Simulation summary

We ran DFT (r2SCAN) on neutral interstitial La (La(i)) in NbLaSr2N4 (Pmn2_1, orthorhombic) (32 atoms/cell) and found that its largest atomic shift in the host crystal is 0.587 Å.

When neutral interstitial Co (Co(i)) in CuCoLa2C (P4/mmm, tetragonal) (30 atoms/cell) is calculated with DFT (PBEsol), the largest atomic shift in the host crystal is 0.566 Å.

When the neutral H interstitial (H(i)) in CrSrLiF6 (P312, trigonal) (27 atoms/cell) is calculated with DFT (r2SCAN), the largest atomic shift in the host crystal is 0.665 Å.

We ran DFT (r2SCAN) on a neutral Ag-on-Au antisite defect (Ag(Au)) (next to 2 Ag, 7 Au and 2 Ge) in Ag2Au6Ge (Cmmm, orthorhombic) (27 atoms/cell) (remark: doubtful: the cells may differ in a second way, such as a distortion that only some of them made, so their differences needn't come from the stated change) and found that its largest atomic shift in the host crystal is 0.227 Å.

We ran DFT (r2SCAN) on neutral interstitial Ca (Ca(i)) in ZrCa6Se8 (Fm-3m, cubic) (30 atoms/cell) and found that its largest atomic shift in the host crystal is 0.151 Å.

When a neutral Pd interstitial in PdSbF6 (Fm-3m) (32-atom cell) is calculated with DFT (r2SCAN), the largest atomic shift in the host crystal is 0.023 Å.

When a neutral O vacancy (5-fold site) in Ca2PtO4 (Cmmm) (28-atom cell) is calculated with DFT (r2SCAN), the largest atomic shift in the host crystal is 0.324 Å.

When a neutral N interstitial in BaPtPd2Ga4 (R-3m) (32-atom cell) is calculated with DFT (r2SCAN), the largest atomic shift in the host crystal is 0.488 Å.

When a neutral Y vacancy in YMo2Si2C (P4/mmm) (48-atom cell) is calculated with DFT (r2SCAN), the largest atomic shift in the host crystal is 0.024 Å.

When a neutral Li interstitial in NbSi4C5 (P3m1) (70-atom cell) is calculated with DFT (r2SCAN), the largest atomic shift in the host crystal is 0.140 Å.

When the neutral O interstitial (O(i)) in ordered ReSe0.5Te1.5 (P-1, triclinic) (36 atoms/cell) is calculated with r2SCAN+rVV10, the largest atomic shift in the host crystal is 0.235 Å.

When a neutral P-on-As antisite defect (P(As)) in InBPAs (Pmm2, orthorhombic) (32 atoms/cell) is calculated with DFT (r2SCAN), the largest atomic shift in the host crystal is 0.091 Å.

When a neutral N interstitial in ceria (CeO2) (Fm-3m) (24-atom cell) is calculated with DFT (PBEsol), the largest atomic shift in the host crystal is 0.207 Å.

When the neutral H interstitial (H(i)) in BiFeO4 (Cmmm, orthorhombic) (24 atoms/cell) is calculated with DFT (r2SCAN), the largest atomic shift in the host crystal is 0.281 Å.

We ran r2SCAN+D3(BJ) on neutral interstitial W (W(i)) in ordered VW0.5Mo0.5S4 (P-6m2, hexagonal) (36 atoms/cell) and found that its largest atomic shift in the host crystal is 1.380 Å.

When a neutral O interstitial in CuZn15 (P-6m2) (48-atom cell) is calculated with DFT (r2SCAN), the largest atomic shift in the host crystal is 0.418 Å.

When the neutral C interstitial (C(i)) in BiSn3Cu2Au2 (P3m1, trigonal) (32 atoms/cell) is calculated with DFT (r2SCAN), the largest atomic shift in the host crystal is 0.636 Å.

When a neutral Po interstitial in NiPo (P63/mmc) (32-atom cell) is calculated with DFT (r2SCAN), the largest atomic shift in the host crystal is 0.550 Å.

We ran DFT (r2SCAN) on the neutral H interstitial (H(i)) in Al4Au3MgCa2 (P-4m2, tetragonal) (30 atoms/cell) and found that its largest atomic shift in the host crystal is 0.077 Å.

We ran DFT (r2SCAN) on a neutral He interstitial in NiB (Cmcm) (24-atom cell) and found that its largest atomic shift in the host crystal is 0.218 Å.

We ran DFT (r2SCAN) on the neutral C interstitial (C(i)) in ThAsS (P4/nmm, tetragonal) (24 atoms/cell) and found that its largest atomic shift in the host crystal is 0.426 Å.

When a neutral Ba interstitial in BaScIrO6 (P312) (27-atom cell) is calculated with DFT (r2SCAN), the largest atomic shift in the host crystal is 0.449 Å.

We ran DFT (r2SCAN) on a neutral N interstitial in Ca5InSi2 (Fmmm) (32-atom cell) and found that its largest atomic shift in the host crystal is 0.491 Å.

When the neutral He interstitial (He(i)) in TlMgO6I (P312, trigonal) (27 atoms/cell) is calculated with DFT (r2SCAN), the largest atomic shift in the host crystal is 0.059 Å.